Calculated properties

MACE-MPA-0 (machine-learned potential) gives RbCsI2O6 in Pm a formation energy per atom of -1.16 eV per atom.
DFT-r2SCAN predicts that HfZrCN in P4/mmm has a formation energy per atom of -1.61 eV per atom.
MS0 gives WVCSi in Pmm2 a formation energy per atom of 0.07 eV per atom.
DFT-r2SCAN gives Ta3MoV2C6 in P4mm a formation energy per atom of -0.52 eV per atom.
OFR2 predicts that PdCu3N in Pm-3m has a formation energy per atom of 0.03 eV per atom.
DFT-PBEsol gives Sr2Mg2SeS3 in Pmm2 a formation energy per atom of -1.73 eV per atom.
DFT-r2SCAN gives BaAgGa3 in I-4m2 a formation energy per atom of -0.42 eV per atom.
DFT (LDA) predicts that Sn2Cd2SeTe3 in R3m (remark: doubtful: it includes the strain energy of another functional's geometry) has a formation energy per atom of -0.30 eV per atom.
DFT-HSE06 gives TiCuAl2 in Fm-3m (remark: doubtful: it includes the strain energy of another functional's geometry) a formation energy per atom of -0.10 eV per atom.
DFT-HSE06 predicts that Y2Fe2BC in Imma has a formation energy per atom of 0.09 eV per atom.
DFT-PBEsol gives LiAgCl2 in P-4m2 a formation energy per atom of -1.14 eV per atom.
DFT-PBEsol gives In4AlSb5 in Imm2 a formation energy per atom of -0.08 eV per atom.
DFT (LDA) gives Pb2HgSSe2 in Imm2 a formation energy per atom of -0.38 eV per atom.
RPA@r2SCAN predicts that KAlC2O6 in R-3 has a formation energy per atom of -2.11 eV per atom.
r2SCAN-L gives ScHfNi in P4/nmm a formation energy per atom of -0.26 eV per atom.
RPA@r2SCAN gives L11 PtCu in R-3m a formation energy per atom of -0.19 eV per atom.
DFT-PBEsol gives Ba10CaLa in I4/mmm a formation energy per atom of 0.05 eV per atom.
r2SCAN+rVV10 gives HfZr3Cu2 in P4mm a formation energy per atom of -0.14 eV per atom.
rVV10 gives MgPb4S4Se in C2/m (remark: doubtful: it includes the strain energy of another functional's geometry) a formation energy per atom of -0.80 eV per atom.
RPA@r2SCAN predicts that Ta2NbW3C4 in Pm (remark: doubtful: it includes the strain energy of another functional's geometry) has a formation energy per atom of -0.38 eV per atom.
mBEEF predicts that Nb3S5Te in Cm (remark: doubtful: it includes the strain energy of another functional's geometry) has a formation energy per atom of -0.95 eV per atom.
DFT-PBEsol predicts that CaGaSi in Pmmm has a formation energy per atom of -0.49 eV per atom.
vdW-DF-cx gives TiO2(B) in C2/m a formation energy per atom of -3.39 eV per atom. In the lab, TiO2 (phase not stated) shows a formation enthalpy of -944.7 kJ/mol (298 K).
LAK gives TiSi2Se6 in P-31m a formation energy per atom of -0.33 eV per atom.